coincidence interface of Cu(111) with N-terminated TiN(111), matched at 4:3 surface cells, rotated by 30°, TiN strained by -2.4% and -2.4% by DFT (PBEsol) (remark: the same calculation in r2SCAN missed its lab check; an idealized interface) => work of adhesion, Wad 2.41 J m-2
bcc Ta(110) / Al-terminated θ-CuAl2(110) junction, listed from the bottom up, matched at 10:4 surface cells, strained by up to 1.4%, each crystal's close-packed rows turned from the last one's by 3° by DFT (PBEsol) (remark: the same calculation in r2SCAN missed its lab check; an idealized interface; a lower structure may exist) => Ta/CuAl2 work of adhesion, Ta lower and CuAl2 upper 3.21 J m-2
film of tantalum-terminated, (111)-oriented rock-salt TaN, 11 atomic planes thick, between two (110) faces of C11b-phase MoSi2, listed from the bottom up, matched at 3:7:3 surface cells, strained by up to 3.3%, each crystal's close-packed rows turned from the last one's by 19° then 19° by RPBE (remark: the same calculation in r2SCAN missed its lab check; an idealized interface; a lower structure may exist) => work of adhesion between the TaN and the upper MoSi2 4.13 J m-2
bcc Mo(110) / 4 atomic planes of fcc Rh(111) / bcc Mo(110) junction, listed from the bottom up, matched at 5:6:5 surface cells, strained by up to 2.8%, each crystal's close-packed rows turned from the last one's by 19° then 19° by r2SCAN meta-GGA (remark: this method missed its lab check; an idealized interface; it has moments that may be an artifact) => Wad (Rh/upper Mo) 4.84 J m-2
coincidence interface of W(110) with Al-terminated α-Al2O3(0001), matched at 11:4 surface cells, rotated by 7.1°, Al2O3 strained by 3% and -3.4% by r2SCAN+rVV10 (remark: the same calculation in r2SCAN missed its lab check; an idealized interface; the partner is strained, as a thick film wouldn't be) => work of adhesion, Wad 1.91 J m-2, work of separation along the original interface plane, each face keeping its interfacial atoms 2.81 J m-2
Mo-terminated A15 Mo3Si(001) / 4 atomic planes of hcp Ru(0001) / Mo-terminated A15 Mo3Si(001) junction, listed from the bottom up, matched at 4:15:4 surface cells, strained by up to 1.4%, each crystal's close-packed rows turned from the last one's by 14° then 14° by DFT (PBEsol) (remark: the same calculation in r2SCAN missed its lab check; an idealized interface) => adhesion work at the Ru/top Mo3Si interface 3.97 J m-2
the rock-salt TiN(001) / hcp Ru(0001) junction, listed from the bottom up, matched at 11:16 surface cells, strained by up to 1.5%, each crystal's close-packed rows turned from the last one's by 4° by r2SCAN meta-GGA (remark: this method missed its lab check; an idealized interface; a lower structure may exist) => work of adhesion (W_adh) between the lower TiN slab and the upper ruthenium slab 2.05 J m-2
Rh/TaC/Rh trilayer of fcc Rh(111) and rock-salt TaC(001), the TaC being 4 atomic planes thick, listed from the bottom up, matched at 5:3:5 surface cells, strained by up to 2.9%, each crystal's close-packed rows turned from the last one's by 14° then 14°, the two leads aligned by r2SCAN meta-GGA (remark: this method missed its lab check; an idealized interface; it has moments that may be an artifact) => work of adhesion between the TaC and the upper Rh 3.06 J m-2
CsCl-type RuAl(110) / 4 atomic planes of bcc W(110) / CsCl-type RuAl(110) junction, listed from the bottom up, matched at 2:4:2 surface cells, strained by up to 3.9%, close-packed rows parallel by r2SCAN meta-GGA (remark: this method missed its lab check; an idealized interface; it has moments that may be an artifact) => adhesion work at the W/top RuAl interface 5.80 J m-2
Si-terminated fluorite NiSi2(111) / 7 atomic planes of N-terminated rock-salt TaN(111) / Si-terminated fluorite NiSi2(111) junction, listed from the bottom up, matched at 3:4:3 surface cells, strained by up to 3%, each crystal's close-packed rows turned from the last one's by 30° then 30°, the two leads aligned by DFT (PBEsol) (remark: the same calculation in r2SCAN missed its lab check; an idealized interface) => work of adhesion between the TaN and the upper NiSi2 1.30 J m-2
bcc Mo(110) / 7 atomic planes of N-terminated WC-type TaN(0001) / bcc Mo(110) junction, listed from the bottom up, matched at 15:14:15 surface cells, strained by up to 0.9%, close-packed rows parallel by RPBE (remark: the same calculation in r2SCAN missed its lab check; an idealized interface) => work of adhesion between the TaN and the upper Mo 4.18 J m-2
the fcc Ir(111) / CsCl-type NiAl(110) junction, listed from the bottom up, matched at 13:7 surface cells, strained by up to 1.4%, close-packed rows parallel by r2SCAN meta-GGA (remark: this method missed its lab check; an idealized interface) => Ir/NiAl work of adhesion, Ir lower and NiAl upper 4.28 J m-2
bcc W(110) / L10 TiAl(101) junction, listed from the bottom up, matched at 12:6 surface cells, strained by up to 2.4%, close-packed rows parallel by r2SCAN meta-GGA (remark: this method missed its lab check; an idealized interface) => W/TiAl work of adhesion, W lower and TiAl upper 4.55 J m-2
C54 TiSi2(001) / 7 atomic planes of Ta-terminated rock-salt TaN(111) / C54 TiSi2(001) junction, listed from the bottom up, matched at 3:7:3 surface cells, strained by up to 0.4%, each crystal's close-packed rows turned from the last one's by 18° then 18°, with a the shortest axis and c the longest by RPBE (remark: the same calculation in r2SCAN missed its lab check; an idealized interface; a lower structure may exist) => work of adhesion between the TaN and the upper TiSi2 3.80 J m-2
fcc Rh(111)/bcc W(110)/fcc Rh(111) sandwich with 7 atomic layers of W, listed from the bottom up, matched at 6:5:6 surface cells, strained by up to 2.6%, each crystal's close-packed rows turned from the last one's by 19° then 19°, the two leads twinned by DFT (PBEsol) (remark: the same calculation in r2SCAN missed its lab check; an idealized interface) => Wad (W/upper Rh) 5.50 J m-2
rock-salt TiC(001) / hcp Ru(0001) junction, listed from the bottom up, matched at 10:15 surface cells, strained by up to 1.3%, each crystal's close-packed rows turned from the last one's by 4° by r2SCAN meta-GGA (remark: this method missed its lab check; an idealized interface) => work of adhesion (W_adh) between the lower TiC slab and the upper ruthenium slab 3.14 J m-2
Ta (bcc)/Al (fcc) heterojunction with (110)/(111) interface planes, listed from the bottom up, matched at 5:6 surface cells, strained by up to 2.3%, each crystal's close-packed rows turned from the last one's by 19° by DFT (PBEsol) (remark: the same calculation in r2SCAN missed its lab check; an idealized interface) => interfacial work of adhesion, Al overlayer on Ta 3.55 J m-2
MnP-type NiSi(010) / 4 atomic planes of hcp Ru(0001) / MnP-type NiSi(010) junction, listed from the bottom up, matched at 3:13:3 surface cells, strained by up to 2.8%, each crystal's close-packed rows turned from the last one's by 3° then 3° by DFT (PBEsol) (remark: the same calculation in r2SCAN missed its lab check; an idealized interface; a lower structure may exist) => adhesion work at the Ru/top NiSi interface 4.48 J m-2
heterostructure of two (110)-oriented body-centered cubic molybdenum leads separated by 4 atomic planes of (001)-oriented HfN in the rock-salt structure, listed from the bottom up, matched at 7:5:7 surface cells, strained by up to 1.7%, each crystal's close-packed rows turned from the last one's by 9° then 9° by RPBE (remark: the same calculation in r2SCAN missed its lab check; an idealized interface) => work of adhesion between the HfN and the upper Mo 2.05 J m-2
CsCl-type RhAl(110) / 4 atomic planes of rock-salt TiN(001) / CsCl-type RhAl(110) junction, listed from the bottom up, matched at 7:10:7 surface cells, strained by up to 1%, each crystal's close-packed rows turned from the last one's by 9° then 9° by r2SCAN meta-GGA (remark: this method missed its lab check; an idealized interface) => work of adhesion between the TiN and the upper RhAl 1.40 J m-2
junction formed by CsCl-type RuSi(110) on bcc W(110), listed from the bottom up, matched at 11:6 surface cells, strained by up to 2.1%, each crystal's close-packed rows turned from the last one's by 9° by DFT (PBEsol) (remark: the same calculation in r2SCAN missed its lab check; an idealized interface) => W/RuSi work of adhesion, W lower and RuSi upper 4.33 J m-2
fcc Cu(111) / 4 atomic planes of fcc Rh(111) / fcc Cu(111) junction, listed from the bottom up, strained by up to 3.9%, close-packed rows parallel, the two leads aligned by RPBE (remark: the same calculation in r2SCAN missed its lab check; an idealized interface) => Wad (Rh/upper Cu) 2.79 J m-2
bcc W(110) / 7 atomic planes of N-terminated rock-salt TiN(111) / bcc Mo(110) junction, listed from the bottom up, matched at 10:9:10 surface cells, strained by up to 1.1%, close-packed rows parallel by r2SCAN meta-GGA (remark: this method missed its lab check; an idealized interface) => Wa(TiN on bottom W) 4.52 J m-2, work of adhesion between the TiN and the upper Mo 4.59 J m-2
CsCl-type NiAl(110) / CsCl-type RuAl(110) junction, listed from the bottom up, strained by up to 2.1%, close-packed rows parallel by RPBE (remark: the same calculation in r2SCAN missed its lab check; an idealized interface) => interfacial work of adhesion between the NiAl underlayer and the RuAl overlayer 3.75 J m-2